atomic H adsorbed on bare hexagonal La2O3(0001), coverage 0.83 per nm² | HSE06-D3//r2SCAN+rVV10 (remark: not checked against measurements) | adsorption energy (negative if bound) -0.84 eV | adsorption energy (against half a free H2 molecule) 1.42 eV
unmodified ruthenium (0001), ordered monolayer of the carboxylic acid C12H24O2 (R-COOH → RCOO* + ½ H2, R = undecyl), 3.97 molecules per nm², 1 per cell | rev-vdW-DF2 (remark: this kind of calculation missed its lab check; such tilts were far too large) | tilt of the tails from the surface normal 47 degrees
wurtzite GaN with Sc on 16.7% of the cation sites, (0001) film at -2% biaxial strain, one quasi-random Ga40Sc8N48 cell, lowest unconstrained path found for polarization reversal in 48 formula units | HSE06 on r2SCAN+rVV10 geometries | calculated band gap (at the transition state) 3.4 eV
CuCl₂(001) slab, reaction Cu(CH3)* + Cl* + CH4(g) → Cu(CH3)2* + HCl(g) at a top Cu atom (originally bonded to 4 Cl), 1.67 nm² cell | rev-vdW-DF2//r2SCAN+rVV10 (remark: not checked against measurements; a lower magnetic state may exist; a state may be metastable; an electron also moves, which the equation doesn't show; its electronic state is in doubt) | reaction energy of the ligand's uptake 1.32 eV
model native oxide of Mo: a-MoO₃, 4.1 OH nm⁻², reaction O-[C3H9Si]* + HfCl4 → O-HfCl3* + [C3H9Si]Cl at a full inhibitor layer of (dimethylamino)trimethylsilane (bound by SiMe3(NMe2) + H* → SiC3H9* + C2H7N; 2.7 per nm²), 1.46 nm² cell | r2SCAN+rVV10 (remark: an unconfirmed saddle; one patch of a glass that a learned potential made) | reacting Si-Cl distance at the transition state 2.65 Å | reacting Hf-O distance at the transition state 3.84 Å | reacting Si-O distance at the transition state 1.94 Å | reacting Hf-Cl distance at the transition state 2.49 Å
Cp adsorbed on Mo(110) precovered with 10.7 O per nm², 1.12 nm² cell | rev-vdW-DF2 (remark: the layer has a lower arrangement that the search missed) | net Bader charge on the adsorbate -0.53 e | work function change on adsorption -0.47 eV | highest harmonic wavenumber of the adsorbate 3102 cm-1
supported Rh cluster (6 atoms) on clean TiO₂(110) in the rutile structure, lowest flat-lying form | r2SCAN+rVV10 (remark: depends on the slab's thickness) | shortest Rh-Rh distance within the cluster 2.52 Å | shortest distance to a surface O atom 2.03 Å | net Bader charge on the cluster 1.01 e | net Hirshfeld spin moment on the cluster 5.6 μB | adhesion energy against the free cluster frozen in this shape (positive if bound) 8.06 eV
ZrO2 (Pca21), Sr on Zr's site | r²SCAN | distance from the Sr atom to its nearest neighbour, O (charge 0) 2.25 Å | displacement of the Sr atom from the lattice site (charge 0) 0.08 Å | distance from the Sr atom to its nearest neighbour, O (charge -1) 2.31 Å | displacement of the Sr atom from the lattice site (charge -1) 0.14 Å